First-principles data

## zinc metasilicate [Ibam], Ni at the Si position, 1 of 8 replaced
r²SCAN results
net spin moment of the cell: 4 μB
largest spin moment on one atom: 2.080 μB